DFT results

LaLuB2O6(10-1) surface (P21/m, No. 11) / r2SCAN / surface energy γ 0.81 J m⁻²